- AlN (space group P63mc) doped with 1.3×10²¹ cm⁻³ C (2.78% of the Al sublattice), periodic array of neutral dopants, at the undoped r2SCAN lattice, site symmetry m, no spin-orbit coupling: TASK on r2SCAN geometries (remark: not checked against measurements) ΔE on doping, lowest split VBM level (minority spin) -0.388 eV, minority-spin spectral weight carried by the lowest level arising from the splitting of the valence band maximum (VBM) 13 %, shift of the second-lowest minority-spin VBM-derived level upon doping 0.061 eV, host VBM character of the second-lowest VBM-derived minority-spin level 79 %
- GaN (space group P63mc) doped with 1.2×10²¹ cm⁻³ Bi (2.78% of the N sublattice), periodic array of neutral dopants, at the undoped r2SCAN lattice, no spin-orbit coupling: TASK on r2SCAN geometries (remark: not checked against measurements) energy shift upon doping of the lowest component of the split valence band maximum -0.149 eV, weight of the lowest split VBM level in the spectral function 79 %, ΔE on doping of the 2nd-lowest split VBM level 1.488 eV, spectral weight in the next-to-lowest level arising from valence band edge splitting 13 %
- 4H-SiC (P63mc) with Se on 2.78% of the C sites (1.3×10²¹ cm⁻³), periodic array of neutral dopants, site beside 4 Si (hexagonal), at the undoped r2SCAN lattice, site symmetry m, no spin-orbit coupling: TASK on r2SCAN geometries (remark: not checked against measurements; another form is close in energy, and other methods may prefer it) energy shift upon doping of the lowest component of the split valence band maximum -0.033 eV, weight of the lowest split VBM level in the spectral function 48 %, ΔE on doping of the 2nd-lowest split VBM level 0.031 eV, spectral weight in the next-to-lowest level arising from valence band edge splitting 44 %
- Ta_Sn-doped Zn$_2$SnO$_4$ (P$_{4122}$) at 12.5% site fraction, 1.5×10²¹ Ta/cm³, periodic array of neutral dopants, at the undoped r2SCAN lattice, no spin-orbit coupling: LAK on r2SCAN geometries (remark: not checked against measurements) energy shift upon doping of the lowest component of the split valence band maximum -0.200 eV, weight of the lowest split VBM level in the spectral function 10 %, ΔE on doping of the 2nd-lowest split VBM level -0.071 eV, spectral weight in the next-to-lowest level arising from valence band edge splitting 56 %, shift upon doping of the third-lowest split VB-edge level 0.021 eV, spectral weight of the third-lowest level into which the valence band edge splits 25 %
- F-43m phase of GaP with Ge-for-P substitution at 6.25% of the P positions (doping level 1.5×10²¹ cm⁻³), periodic array of neutral dopants, at the undoped r2SCAN lattice, no spin-orbit coupling: r2SCAN meta-GGA (remark: not checked against measurements) energy shift upon doping of the lowest component of the split valence band maximum -0.717 eV, weight of the lowest split VBM level in the spectral function 14 %, ΔE on doping of the 2nd-lowest split VBM level 0.313 eV, spectral weight in the next-to-lowest level arising from valence band edge splitting 85 %
- ZnSe (F-43m) with P on 6.25% of the Se sites (1.4×10²¹ cm⁻³), periodic array of neutral dopants, at the undoped r2SCAN lattice, no spin-orbit coupling: TASK on r2SCAN geometries (remark: not checked against measurements) energy shift upon doping of the lowest component of the split valence band maximum -0.567 eV, weight of the lowest split VBM level in the spectral function 10 %, ΔE on doping of the 2nd-lowest split VBM level 0.216 eV, spectral weight in the next-to-lowest level arising from valence band edge splitting 89 %
- titanium-doped 2H-MoS$_2$ (P63/mmc) at a doping concentration of 2.3×10²¹ cm⁻³ (12.5% of Mo sites), bulk layered crystal, periodic array of neutral dopants, at the undoped r2SCAN+rVV10 lattice, no spin-orbit coupling: HSE06 on r2SCAN+rVV10 geometries (remark: not checked against measurements; its carriers are neither clearly free nor bound; the valence band edge is ill-defined) energy shift upon doping of the lowest component of the split valence band maximum -0.631 eV, weight of the lowest split VBM level in the spectral function 23 %, ΔE on doping of the 2nd-lowest split VBM level 0.632 eV, spectral weight in the next-to-lowest level arising from valence band edge splitting 74 %
- 2H-WSe$_2$ (P63/mmc) substitutionally doped with ruthenium to 6.7×10²⁰ cm⁻³ (4.17% of the tungsten sites), bulk layered crystal, periodic array of neutral dopants, at the undoped r2SCAN+rVV10 lattice, site symmetry mm2, no spin-orbit coupling: HSE06 on r2SCAN+rVV10 geometries (remark: not checked against measurements; another form is close in energy, and other methods may prefer it) energy shift upon doping of the lowest component of the split valence band maximum -0.119 eV, weight of the lowest split VBM level in the spectral function 77 %, ΔE on doping of the 2nd-lowest split VBM level 0.276 eV, spectral weight in the next-to-lowest level arising from valence band edge splitting 16 %